Calculated properties

According to r²SCAN+rVV10, β1-potassium hexafluorouranate(IV) has a calculated band gap of 1.11 eV.
According to DFT (r2SCAN), BeZn$_{3}$Te$_{4}$ (space group P$\bar{4}$3m) has an electronic permittivity by r2SCAN of 7.58.